Computed values

Crystal; Space group; System; Theory; Conduction band minimum below the vacuum level [eV]
zinc-blende mercury selenide(110) surface; -; 6.5 Å thin film; PBEsol+D3; 4.45
ordered PbS₀.₅Se₀.₅(112̄0) surface; R3̄m; 8.5 Å thin film; revPBE; 3.30